Simulation summary

Formula  Symmetry  System  Theory  Result
trigonal ordered In0.5Ga0.5P  P3m1  -  PBEsol  formation enthalpy -0.26 eV atom⁻¹
Sn2BO3Br  P321  -  AM05  elastic tensor component C13 14.39 GPa; elastic tensor component C33 34.16 GPa; elastic tensor component C44 13.36 GPa; Poisson's ratio (Hill) 0.300; polycrystalline longitudinal sound velocity 3.404 km/s; v_t (polycrystal) 1.818 km/s
trigonal CaO6SnTe  P312  under uniaxial strain of +3% in the [1-100] direction  HSE06  m_e* 0.41 m_e
monoclinic MgO7Si2Sn  C2  -  SevenNet-0 (machine-learned potential)  formation enthalpy -2.51 eV atom⁻¹
orthorhombic Ba4BiNiO8  Cmmm  uniaxially strained by +4.5% along [001], zero transverse strain  AM05  density of states within about 0.4 eV of the Fermi energy 0.445 states/eV per atom
TcPt3O6  Cmmm  +3% biaxial strain in the (010) plane, other dimensions held  HSE06  density of states within about 0.2 eV of the Fermi energy 0.163 states/eV per atom; strain energy per atom 34.62 meV atom⁻¹; half-trace of the in-plane stress tensor (compression negative) 15.55 GPa
rhombohedral I2La2Pb  R-3m  under biaxial strain of +1% in the (001) plane  HLE17  strong-absorption onset (α = 10 μm⁻¹) 0.778 eV; reflectivity R(λ = 589 nm) 15.91 %; n(589 nm) 2.049; k (589 nm) 0.671; n(193 nm) 1.682; k (193 nm) 1.403
monoclinic In2O3  C2/m  at p = 15 GPa  r2SCAN  hole conductivity effective mass (directional harmonic mean) 1.188 m_e